Crystal, Case, Functional, Remark, Ground-state IAO charge of Ge [e]
Si0.5Ge0.5 grown pseudomorphically on Si(001), Ge atom (bonded to 1 H at 1.68 Å and 3 Si at 2.36 to 2.38 Å; bonded to the added H; 7.5 Å into the Si0.5Ge0.5 from the other interface) at interstitial H (charge +1; 8.3 Å into the Si0.5Ge0.5 from the interface) in a stack, HSE06, one small model of the interface, 0.14